## β-Ga2O3 (C2/m) with Pb on 8.33% of the Ga sites (3.2×10²¹ cm⁻³), periodic array of neutral dopants, site beside 6 O, at the undoped r2SCAN lattice, site symmetry m, no spin-orbit coupling
TASK on r2SCAN geometries results
remark: not checked against measurements; its carriers are neither clearly free nor bound
calculated mean energy of the majority-spin Pb s level in the gap (above the valence band edge): 2.47 eV
calculated bottom of the majority-spin Pb s level in the gap (above the valence band edge): 2.04 eV
calculated top of the majority-spin Pb s level in the gap (above the valence band edge): 2.64 eV
filling of the majority-spin Pb s level in the gap: 99 %
share on Pb of the majority-spin Pb s level in the gap: 39 %